Li₆PdV₂F₁₈ in C2
functional: PBE+U
volume: 11.4 Å³/atom

MgYAuPb in F-43m, +1% biaxial strain in the (001) plane
functional: PBE
density: 9.045 g/cm³
mean distance to the nearest neighbour: 3.137 Å
shortest distance from Y to its first shell of neighbours: 3.137 Å
longest distance from Y to its first shell of neighbours: 3.137 Å
strain normal to the (001) plane: -1.427 %

willemite-II Si₃N₄, biaxially strained by -1.5% in the (111) plane
functional: BLYP
energy relative to the unstrained cell: 8.153 meV/atom
mean in-plane stress, positive in tension: -8.800 GPa

IrCuCd4Al2 in R3m
functional: PBEsol
volume: 19.1 Å³/atom